Compound & Functional & Remark & Result \\
\hline
amorphous In$_{0.05}$Ge$_{0.23}$Te$_{0.72}$ & r²SCAN+rVV10 & a learned potential made the glass & mass density ρ$_m$ 5.450 g cm⁻³; elastic modulus (E) 19.7 GPa; CN_avg 2.72; mean bond length 2.719 Å; formation energy 0.0192 eV atom⁻¹ \\
amorphous Si$_{0.6}$Ge$_{0.34}$Ba$_{0.06}$O$_{1.94}$ & r²SCAN+rVV10 & a learned potential made the glass & mass density ρ$_m$ 2.948 g cm⁻³; elastic modulus (E) 54.8 GPa; average cation coordination number 4.24; mean bond length 1.797 Å; formation energy -2.56 eV atom⁻¹ \\
amorphous Ge$_{0.1}$Sb$_{0.24}$Se$_{0.66}$ & r²SCAN with HSE06's shift & a learned potential made the glass & refractive index n at λ = 1550 nm 2.977 \\
amorphous Ge$_{0.35}$Te$_{0.27}$Se$_{0.38}$ & r²SCAN+rVV10 & a learned potential made the glass & mass density ρ$_m$ 4.719 g cm⁻³; elastic modulus (E) 19.2 GPa; CN_avg 2.72; mean bond length 2.502 Å; formation energy -0.0890 eV atom⁻¹ \\
amorphous Si$_{0.77}$Na$_{0.23}$O$_{1.66}$ & DFT (r2SCAN) & a learned potential made the glass & DC dielectric constant 4.73 \\
amorphous Zn51Sn33Mg16 oxide & DFT (r2SCAN) & a learned potential made the glass & DC dielectric constant 15.0 \\
amorphous Al$_{0.42}$Mg$_{0.34}$Ti$_{0.16}$Hf$_{0.08}$O$_{1.45}$ & r²SCAN+rVV10 & a learned potential made the glass & mass density ρ$_m$ 3.926 g cm⁻³; elastic modulus (E) 130 GPa; average cation coordination number 5.01; mean bond length 1.937 Å; formation energy -3.21 eV atom⁻¹ \\
amorphous Hf$_{0.5}$Ti$_{0.45}$La$_{0.05}$O$_{1.98}$ & r²SCAN+rVV10 & a learned potential made the glass & mass density ρ$_m$ 6.875 g cm⁻³; elastic modulus (E) 121 GPa; average cation coordination number 6.10; mean bond length 2.064 Å; formation energy -3.54 eV atom⁻¹ \\
amorphous Hf31Ti27Zr27Y15 oxide & DFT (r2SCAN) & a learned potential made the glass & DC dielectric constant 25.9 \\
amorphous In$_{0.64}$Al$_{0.36}$O$_{1.5}$ & r²SCAN with HSE06's shift & a learned potential made the glass & refractive index n at λ = 633 nm 1.956 \\
amorphous Hf69Si12Al11Nb8 oxide & DFT (r2SCAN) & a learned potential made the glass & DC dielectric constant 15.4 \\
amorphous As-Se-Te (40 at.% Se and 20 at.% Te, balance As) & r²SCAN+rVV10 & a learned potential made the glass & mass density ρ$_m$ 4.788 g cm⁻³; elastic modulus (E) 16.6 GPa; CN_avg 2.42; mean bond length 2.508 Å; formation energy 0.0194 eV atom⁻¹ \\
amorphous Si16Ge5Te79 & a learned potential & - & ρ$_{mass}$ 4.966 g cm⁻³; atomic density (N) 27.46 atoms/nm³; ⟨CN⟩ 2.544 \\
amorphous Si$_{0.5}$Hf$_{0.4}$Al$_{0.1}$O$_{1.95}$ & r²SCAN+rVV10 & a learned potential made the glass & mass density ρ$_m$ 4.974 g cm⁻³; elastic modulus (E) 86.2 GPa; average cation coordination number 4.77; mean bond length 1.863 Å; formation energy -3.25 eV atom⁻¹ \\
amorphous Al$_{0.59}$Si$_{0.22}$Zr$_{0.19}$O$_{1.7}$ & r²SCAN+rVV10 & a learned potential made the glass & mass density ρ$_m$ 3.432 g cm⁻³; elastic modulus (E) 123 GPa; average cation coordination number 4.78; mean bond length 1.862 Å; formation energy -3.21 eV atom⁻¹ \\
amorphous Hf$_{0.89}$Al$_{0.11}$O$_{1.94}$ & r²SCAN with HSE06's shift & a learned potential made the glass & calculated optical band gap (Tauc) 5.47 eV; refractive index n at λ = 633 nm 2.049 \\